r2SCAN run on ScRuPdZn (Pmmm) finished: quadrupole coupling size (Ru) = 65.7 MHz, highest NQR line (Ru) = 17.6 MHz, field gradient Vzz (Pd) = -8.56 ×10²¹ V/m², field gradient's asymmetry (Pd) = 0.63, quadrupole coupling size (Pd) = 137 MHz, highest NQR line (Pd) = 38.4 MHz
r2SCAN run on Sn4PtPd3Ca2 (P-4m2) finished: wavelength (dip in reflectance) = 400 nm, reflectance (dip in reflectance) = 30 %
r2SCAN run on PaCs2O4 (I4/mmm) finished: field gradient Vzz (Cs) = 0.97 ×10²¹ V/m², field gradient's asymmetry (Cs) = 0.00, quadrupole coupling size (Cs) = 0.080 MHz, highest NQR line (Cs) = 0.017 MHz
r2SCAN run on MnCu2Tl2S4 (C2/m) finished: net moment = 0.4 μB per atom
r2SCAN+U run on MnLi4O4 (P-1) finished: effective density of valence states at 300 K = 7.9e+19 per cm³, distance to the next valence band of its spin = 0.20 eV, distance to the valence top of the other spin = 0.52 eV
r2SCAN run on ZrNiPtZn (I-4m2) finished: sizes of spin moments (with spin-orbit coupling, Ni) = 0.32 μB
r2SCAN run on EuCaNCl (R3m) finished: field gradient Vzz (Ca) = 1.38 ×10²¹ V/m², field gradient's asymmetry (Ca) = 0.00, quadrupole coupling size (Ca) = 1.36 MHz, highest NQR line (Ca) = 0.291 MHz, field gradient Vzz (Eu) = 3.76 ×10²¹ V/m², field gradient's asymmetry (Eu) = 0.00
r2SCAN+rVV10 run on AgSbP2S6 (P-1) finished: energy above hull = 0.0 meV/atom, cohesive energy = 3.45 eV/atom, density = 3.62 g/cm³, formation energy with spin-orbit coupling = -0.291 eV/atom
r2SCAN run on Sr6YScB6O18 (R-3) finished: elastic constant (C15) = 8.0 GPa
r2SCAN+rVV10 run on C10H24N2O4 (C2/m) (remark: elastically unstable) finished: density = 1.17 g/cm³
r2SCAN run on BaCaZnF6 (Imma) finished: bulk over shear modulus = 2.72, longitudinal sound speed = 4.98 km/s, transverse sound speed = 2.47 km/s, mean sound speed = 2.78 km/s, Debye temperature = 338 K, minimum lattice thermal conductivity = 0.92 W/(m K)
r2SCAN run on Pt6TaSc (P4/mmm) finished: elastic constant (C11) = 375 GPa, elastic constant (C12) = 186 GPa, elastic constant (C13) = 184 GPa, elastic constant (C33) = 368 GPa, elastic constant (C44) = 136 GPa, elastic constant (C66) = 141 GPa